First-principles data

Q: What does GGA-PBE give for Zr3BeC3 (space group R3m)?
A: The volume is 12.0 Å³/atom.